1. otherwise H-terminated Si(001)-(2×1), reaction AsH2C(CH3)3(g) → AsHC(CH3)3* + H* (dissociative adsorption) at the two atoms of one dimer (bare Si and bare Si), A = 2.36 nm² per surface cell: transition-state theory on RPBE//r²SCAN+rVV10 (remark: r2SCAN+rVV10 missed its lab check on barriers) log10 of the rate constant in s⁻¹ from the adsorbed state at 400 °C 10.8, log10 of the rate constant in s⁻¹ from the adsorbed state at 600 °C 11.3, log10 of the rate constant in s⁻¹ from the adsorbed state at 800 °C 11.6
2. α-quartz SiO2(0001) with 9.7 geminal silanols per nm², etch step (*O)2Si(OH)2 + H2O(g) + H2O(g) → (*O)Si(OH)3 + *OH + H2O(g) (H2O breaking the Si-O back bond, with a second H2O as the proton's relay), 1.44 nm² cell: transition-state theory on rev-vdW-DF2//r²SCAN+rVV10 (remark: r2SCAN+rVV10 missed its lab check on barriers) log10 of the rate constant in s⁻¹ for reaction from the adsorbed state at 25 °C -22.1, log10 of the rate constant in s⁻¹ for reaction from the adsorbed state at 250 °C -7.7, log10 of the rate constant in s⁻¹ for reaction from the adsorbed state at 600 °C 0.1
3. otherwise H-terminated Si(001)-(2×1), reaction AsH3(g) → AsH2* + H* (dissociative adsorption) at the two atoms of one dimer (bare Ge and bare Ge), A = 2.36 nm² per surface cell: transition-state theory on ωB97M-V//r²SCAN+rVV10 (remark: r2SCAN+rVV10 missed its lab check on barriers) log10 of the rate constant in s⁻¹ from the adsorbed state at 800 °C 8.4, log10 of the rate constant in s⁻¹ from the adsorbed state at 1000 °C 9.1